Simulation summary

1. wet-etch step in which HCl in water breaks the Al-O bond of the Al<sub>2</sub>O<sub>3</sub> cluster model AlF<sub>2</sub>(H<sub>2</sub>O)-OAl(OH)<sub>2</sub>(H<sub>2</sub>O), 3 additional explicit water molecules, 1 M preassociated etchant, incoming ligand binds to the metal first: ωB97M-V/C-PCM//B3LYP-D4 (remark: this method missed its lab check; includes the metal's uptake of water; the metal may hold too few waters; forms with a further bridge, which can be much lower, were left out) ΔG<sub>RC</sub> relative to isolated reactants (T = 25 °C) -70.7 kJ/mol, activation free energy from the separated reactants to the first transition state (Al–Cl bond formation) at 25 °C -46.3 kJ/mol, G<sub>rel</sub> of the intermediate after coordination of a new non-water ligand to the metal and before bond cleavage (25 °C, reference: separated reactants) -60.2 kJ/mol, Gibbs energy ΔG of the post-reactive complex relative to the reactants at infinite separation (25 °C) -46.4 kJ/mol
2. silicon nitride wet-etch step in which water, aided by NH3, cleaves the Si-N bond of the model cluster Si(OH)3-NHSi(OH)3 in aqueous solution, 1 M etchant, 3 more waters treated explicitly, associative channel: ωB97M-V/C-PCM//B3LYP-D4 (remark: this method missed its lab check) ΔG<sub>RC</sub> relative to isolated reactants (T = 25 °C) 12.8 kJ/mol, Gibbs free energy difference ΔG at 25 °C of transition state 1 (Si-O formation accompanied by H transfer) with respect to the sum of the isolated reactants 60.8 kJ/mol, Gibbs free energy of the first intermediate (adduct) relative to the separated reactants at 25 °C 43.0 kJ/mol, relative free energy of the second transition structure (H transfer) at 25 °C, with the sum of the isolated reactants set to zero 67.6 kJ/mol, ΔG(separated reactants → adduct Int2) at 25 °C 28.2 kJ/mol, free energy of the third transition state (Si-N bond breaking) with respect to the isolated reactants at 25 °C 29.0 kJ/mol
3. the aqueous oxidation of the Ge-Ge bond of Ge(OH)2F-GeH3 (a cluster model of germanium) by H2O2, 3 further explicit waters, etchant at 1 mol/L, multistep oxidation: r2SCAN-D4/SMD//B3LYP-D4 (remark: this method missed its lab check) ΔG<sub>RC</sub> relative to isolated reactants (T = 25 °C) 16.8 kJ/mol, free energy of the adduct intermediate relative to the isolated reactants at 25 °C 31.2 kJ/mol, second transition-state free energy at 25 °C for germanium–oxygen bond formation with hydrogen transfer and cleavage of the Ge–Ge and O–O bonds, referenced to infinitely separated reactants 59.7 kJ/mol, Gibbs energy ΔG of the post-reactive complex relative to the reactants at infinite separation (25 °C) -341.2 kJ/mol
4. the aqueous cleavage of the Si-O bond of Si(OH)F2-OH by HO2⁻ (keeping its O-O bond), 3 further explicit waters, etchant at 1 mol/L, associative path: DLPNO-CCSD(T)/CBS//B3LYP-D4 plus ωB97M-V/SMD solvation (remark: this method missed its lab check) ΔG<sub>RC</sub> relative to isolated reactants (T = 25 °C) -31.8 kJ/mol, activation free energy from the separated reactants to the first transition state (Si–O bond formation) at 25 °C 10.9 kJ/mol, free energy of the adduct intermediate relative to the isolated reactants at 25 °C -36.2 kJ/mol, Gibbs free energy ΔG at 25 °C of the second transition state, in which the Si–O bond breaks and H is transferred, referenced to infinitely separated reactants 42.3 kJ/mol, Gibbs energy ΔG of the post-reactive complex relative to the reactants at infinite separation (25 °C) -8.7 kJ/mol
5. the aqueous cleavage of the Si-O bond of SiF3-OTi(OH)3 (a cluster model of a silicate of Ti) by acid hydrolysis with H3O⁺, 3 further explicit waters, etchant at 1 mol/L, associative path: ωB97M-V/C-PCM//B3LYP-D4 (remark: this method missed its lab check; includes the metal's uptake of water; the metal may hold too few waters; forms with a further bridge, which can be much lower, were left out) ΔG<sub>RC</sub> relative to isolated reactants (T = 25 °C) -10.2 kJ/mol, activation free energy from the separated reactants to the first transition state (Si–O bond formation) at 25 °C 12.2 kJ/mol, Gibbs free energy of the first intermediate (adduct) relative to the separated reactants at 25 °C 8.9 kJ/mol, relative free energy of the second transition structure (H transfer) at 25 °C, with the sum of the isolated reactants set to zero 20.0 kJ/mol, ΔG(separated reactants → adduct Int2) at 25 °C 20.7 kJ/mol, free energy of the third transition state (Si-O bond breaking) with respect to the isolated reactants at 25 °C 33.5 kJ/mol
6. Si-Si bond of SiHF-Si on an edge of an H-terminated ten-atom silicon cluster (a (100) surface model), oxidized by H<sub>2</sub>O<sub>2</sub> in the presence of F⁻ in water, 3 more explicit waters, c(etchant) = 1 mol/L, etchant preassembled, oxidation in multiple steps: PBE0-D3(BJ)/SMD//B3LYP-D4 (remark: this method missed its lab check) ΔG<sub>RC</sub> relative to isolated reactants (T = 25 °C) 23.8 kJ/mol, Gibbs free energy of the first intermediate (adduct) relative to the separated reactants at 25 °C 26.0 kJ/mol, G(TS2, 2 H transfers) − G(separated reactants) at 25 °C 31.6 kJ/mol, ΔG(separated reactants → adduct Int2) at 25 °C 24.0 kJ/mol, Gibbs energy of the third transition state relative to the separated reactants (2 Si-O bonds form, Si-Si breaks and O-O breaks, 25 °C) 58.0 kJ/mol, Gibbs energy ΔG of the post-reactive complex relative to the reactants at infinite separation (25 °C) -470.9 kJ/mol
7. Si(OH)<sub>2</sub>-NH Si-N bond of the silicon nitride model ring Si(OH)<sub>2</sub>NH(SiH<sub>2</sub>NH) broken by HF with H<sub>3</sub>O⁺ in water, reactants plus 3 explicit H2O, preformed etchant complex conc. 1 M, associative mechanism: ωB97M-V/C-PCM//B3LYP-D4 (remark: this method missed its lab check) ΔG<sub>RC</sub> relative to isolated reactants (T = 25 °C) -19.8 kJ/mol
8. aqueous scission of the silicon–nitrogen bond in Si(OH)<sub>3</sub>-N(CH<sub>3</sub>)SiH<sub>3</sub> (a molecular model for SiCN) by HF in the presence of H<sub>3</sub>O⁺, reactants plus 3 explicit H2O, preformed etchant complex conc. 1 M, associative mechanism: r2SCAN-D4/SMD//B3LYP-D4 (remark: this method missed its lab check) ΔG<sub>RC</sub> relative to isolated reactants (T = 25 °C) 3.7 kJ/mol, Gibbs free energy difference ΔG at 25 °C of transition state 1 (Si-F formation accompanied by H transfer) with respect to the sum of the isolated reactants 14.3 kJ/mol, free energy of the adduct intermediate relative to the isolated reactants at 25 °C -28.5 kJ/mol, ΔG of TS2 vs. separated reactants (Si–N cleavage, 25 °C) -7.3 kJ/mol, Gibbs energy ΔG of the post-reactive complex relative to the reactants at infinite separation (25 °C) -80.1 kJ/mol
9. the aqueous cleavage of the In-O bond of In(OH)2(H2O)-OIn(OH)2(H2O) (a cluster model of In2O3) by HBr, 3 further explicit waters, etchant at 1 mol/L, its parts already together, a path on which the metal first binds the new group: ωB97M-V/C-PCM//B3LYP-D4 (remark: this method missed its lab check; includes the metal's uptake of water; the metal may hold too few waters; forms with a further bridge, which can be much lower, were left out) ΔG<sub>RC</sub> relative to isolated reactants (T = 25 °C) -129.4 kJ/mol
10. Al-O bond breaking by aqueous HF/H<sub>3</sub>O⁺ etchant in the Al(OH)<sub>2</sub>(H<sub>2</sub>O)-OSi(OH)<sub>3</sub> cluster model of Al silicate, 3 additional explicit water molecules, 1 M preassociated etchant, incoming ligand binds to the metal first: LC-ωPBE-D3(BJ)/SMD//B3LYP-D4 (remark: this method missed its lab check; includes the metal's uptake of water; the metal may hold too few waters; forms with a further bridge, which can be much lower, were left out) ΔG<sub>RC</sub> relative to isolated reactants (T = 25 °C) -61.4 kJ/mol, free energy of the third transition state (Al-O bond breaking) with respect to the isolated reactants at 25 °C -27.8 kJ/mol
11. wet-etch step in which HF in water breaks the Si-O bond of the SiO<sub>2</sub> cluster model Si(OH)<sub>2</sub>F-OSiH<sub>3</sub>, 6 additional explicit H₂O, etchant at 1 mol L⁻¹, associative reaction path: ωB97M-V/C-PCM//B3LYP-D4 (remark: this method missed its lab check) ΔG<sub>RC</sub> relative to isolated reactants (T = 25 °C) 24.8 kJ/mol, activation free energy from the separated reactants to the first transition state (Si–F bond formation) at 25 °C 45.6 kJ/mol, Gibbs free energy of the first intermediate (adduct) relative to the separated reactants at 25 °C 24.7 kJ/mol, relative free energy of the second transition structure (H transfer) at 25 °C, with the sum of the isolated reactants set to zero 40.2 kJ/mol, ΔG(separated reactants → adduct Int2) at 25 °C 35.1 kJ/mol, free energy of the third transition state (Si-O bond breaking) with respect to the isolated reactants at 25 °C 34.7 kJ/mol
12. the aqueous cleavage of the Si-Si bond of Si(SiH3)F2-SiH3 (a cluster model of silicon) by OH⁻, 6 further explicit waters, etchant at 1 mol/L, associative path: LC-ωPBE-D3(BJ)/SMD//B3LYP-D4 (remark: this method missed its lab check) ΔG<sub>RC</sub> relative to isolated reactants (T = 25 °C) 19.9 kJ/mol, Gibbs free energy of the first intermediate (adduct) relative to the separated reactants at 25 °C -53.2 kJ/mol, ΔG(IM2) relative to isolated reactants (bond cleaved, new group on central atom, T = 25 °C) 3.8 kJ/mol, Gibbs free energy of TS3 (2 H transfers) relative to the separated reactants at 25 °C 1.6 kJ/mol, Gibbs energy ΔG of the post-reactive complex relative to the reactants at infinite separation (25 °C) -153.6 kJ/mol
13. the aqueous cleavage of the Ga-O bond of GaF2(H2O)-OGa(OH)2(H2O) (a cluster model of Ga2O3) by HF with H3O⁺, 3 further explicit waters, etchant at 1 mol/L, its parts already together, a path on which the metal first binds the new group: LC-ωPBE-D3(BJ)/SMD//B3LYP-D4 (remark: this method missed its lab check; includes the metal's uptake of water; the metal may hold too few waters; forms with a further bridge, which can be much lower, were left out) ΔG<sub>RC</sub> relative to isolated reactants (T = 25 °C) -45.9 kJ/mol, Gibbs free energy difference ΔG at 25 °C of transition state 1 (Ga-F formation accompanied by H transfer) with respect to the sum of the isolated reactants -36.1 kJ/mol, Gibbs free energy of the first intermediate (bond intact, new non-water ligand on the metal) relative to the separated reactants at 25 °C -59.9 kJ/mol, relative free energy of the second transition structure (H transfer) at 25 °C, with the sum of the isolated reactants set to zero -20.1 kJ/mol, ΔG of the second intermediate vs. separated reactants (bond intact, new ligand other than H2O on the metal, 25 °C) -22.5 kJ/mol, Gibbs free energy change from the isolated reactants to the third transition state (coupled Ga-O cleavage and H transfer) at 25 °C -13.5 kJ/mol
14. aqueous scission of the aluminum–nitrogen bond in Al(OH)F(H<sub>2</sub>O)-NHAl(OH)<sub>2</sub>(H<sub>2</sub>O) (a molecular model for AlN) by HF in the presence of H<sub>3</sub>O⁺, 3 additional explicit water molecules, 1 M preassociated etchant, incoming ligand binds to the metal first: PBE0-D3(BJ)/SMD//B3LYP-D4 (remark: this method missed its lab check; includes the metal's uptake of water; the metal may hold too few waters; forms with a further bridge, which can be much lower, were left out) ΔG<sub>RC</sub> relative to isolated reactants (T = 25 °C) -55.2 kJ/mol, activation free energy from the separated reactants to the first transition state (Al–F bond formation) at 25 °C -42.1 kJ/mol, G<sub>rel</sub> of the intermediate after coordination of a new non-water ligand to the metal and before bond cleavage (25 °C, reference: separated reactants) -75.7 kJ/mol, ΔG of TS2 vs. separated reactants (Al–N cleavage, 25 °C) -14.9 kJ/mol, Gibbs energy ΔG of the post-reactive complex relative to the reactants at infinite separation (25 °C) -130.9 kJ/mol
15. the aqueous cleavage of the Si-Si bond of Si(OH)2-Si on an edge of a ten-atom cage cut from silicon and capped with H, as on a (100) face (a cluster model of silicon) by water (helped by H3PO4), 3 further explicit waters, etchant at 1 mol/L, associative path: ωB97M-V/C-PCM//B3LYP-D4 (remark: this method missed its lab check) ΔG<sub>RC</sub> relative to isolated reactants (T = 25 °C) 13.5 kJ/mol, activation free energy from the separated reactants to the first transition state (Si–O bond formation) at 25 °C 71.0 kJ/mol, Gibbs free energy of the first intermediate (adduct) relative to the separated reactants at 25 °C 68.1 kJ/mol, Gibbs energy ΔG of the second TS (silicon–silicon bond cleavage and hydrogen transfer) relative to the separate reactants at 25 °C 92.5 kJ/mol, ΔG(IM2) relative to isolated reactants (bond cleaved, new group on central atom, T = 25 °C) 72.6 kJ/mol, TS3 free energy referenced to the free reactants (H transfer, 25 °C) 82.9 kJ/mol
16. aqueous cleavage of the Si-O bond of SiF-O at a corner of the cage Si4O6, whose other corners bear H (a cluster model of SiO2) by water (helped by H3PO4), 3 additional explicit H₂O, etchant at 1 mol L⁻¹, associative reaction path: PBE0-D3(BJ)/SMD//B3LYP-D4 (remark: this method missed its lab check) ΔG<sub>RC</sub> relative to isolated reactants (T = 25 °C) 24.0 kJ/mol, activation free energy from the separated reactants to the first transition state (Si–O bond formation) at 25 °C 36.2 kJ/mol, Gibbs free energy of the first intermediate (adduct) relative to the separated reactants at 25 °C 21.2 kJ/mol, G(TS2, 2 H transfers) − G(separated reactants) at 25 °C 33.3 kJ/mol, ΔG(separated reactants → adduct Int2) at 25 °C 20.8 kJ/mol, Gibbs free energy change from the isolated reactants to the third transition state (coupled Si-O cleavage and H transfer) at 25 °C 20.6 kJ/mol
17. the aqueous cleavage of the Si-O bond of Si-OH at a bridgehead of the cage Si(OSiH2O)3SiH (a cluster model of SiO2) by water (helped by H3PO4), 3 further explicit waters, etchant at 1 mol/L, associative path: ωB97M-V/SMD//B3LYP-D4 (remark: this method missed its lab check) ΔG<sub>RC</sub> relative to isolated reactants (T = 25 °C) 17.2 kJ/mol, activation free energy from the separated reactants to the first transition state (Si–O bond formation) at 25 °C 68.0 kJ/mol, free energy of the adduct intermediate relative to the isolated reactants at 25 °C 59.9 kJ/mol, Gibbs free energy of TS2 (Si–O bond cleavage with 2 H transfers) relative to the separated reactants at 25 °C 79.4 kJ/mol, Gibbs energy ΔG of the post-reactive complex relative to the reactants at infinite separation (25 °C) 32.4 kJ/mol
18. the aqueous oxidation of the Si-H bond of Si(SiH3)2(OH)-H (a cluster model of silicon) by ClO⁻, 3 further explicit waters, etchant at 1 mol/L, multistep oxidation: LC-ωPBE-D3(BJ)/SMD//B3LYP-D4 (remark: this method missed its lab check) ΔG<sub>RC</sub> relative to isolated reactants (T = 25 °C) 18.3 kJ/mol, activation free energy from the separated reactants to the first transition state (Si–O bond formation) at 25 °C 35.0 kJ/mol, free energy of the adduct intermediate relative to the isolated reactants at 25 °C 32.3 kJ/mol, ΔG of TS2 relative to the separated reactants (H–O formation, Si–H and O–Cl cleavage, 25 °C) 95.5 kJ/mol, Gibbs energy ΔG of the post-reactive complex relative to the reactants at infinite separation (25 °C) -402.2 kJ/mol